Simulation summary

tetragonal KTaN2 (I-42d), (110) surface, 8.2 Å slab by GGA-PBEsol => surface energy γ 1.8 J/m²
tetragonal Ta3Ru4Al (P4/mmm), (110) surface, 8.6 Å slab by r2SCAN+SOC (remark: doubtful: it includes the strain energy of another functional's geometry) => surface energy γ 2.5 J/m²